Q: What does r²SCAN give for a (001)-oriented CePd5Al2 surface (I4/mmm)?
A: The adsorption energy of C by r2SCAN is 2.379 eV, the adsorption energy of CH3 by r2SCAN is -0.30 eV and the adsorption energy of C less that of CH3 by r2SCAN is 2.68 eV.